Calculations on PtCoNb₆ [Pm3̄] with DFT-LDA yield a reflectance at 589 nm of 69.16 %, a real part of the complex refractive index at 589 nm of 3.484, an optical constant k at λ = 589 nm of 5.008, a real part of the complex refractive index at 193 nm of 1.203 and an optical constant k at λ = 193 nm of 2.828. Calculations on RhCo4Ga5 [P4/mmm] (+1% uniaxial strain along [001], other dimensions held) with r2SCAN meta-GGA yield a computed band gap of 0.0 eV.